First-principles data

the gas-phase reaction HfI4 + B(OH)(OSiH3)2 → Hf(OB(OSiH3)2)I3 + HI (second reactant: a molecular model of boron's hydroxyl; surface modeled: silica) was studied in ωB97X-D3(BJ), where its Hf–I bond distance (reacting bond, first reactant) equals 2.64 Å, its Mayer bond order of the reacting Hf-I bond in the first reactant equals 1.26, its net charge on the Hf atom in reactant 1 by Hirshfeld partitioning equals 0.39 e, its second reactant's reacting H–O bond length equals 0.96 Å and its Mayer bond order (MBO) of the reactive H–O bond in the second reactant equals 0.91.